With r²SCAN+U, we obtain for LiCeO₂ in P2₁/c, #14 an average Bader charge of Li of 0.88 e, an average Bader charge of Ce of 2.05 e and an average Bader charge of O of -1.46 e.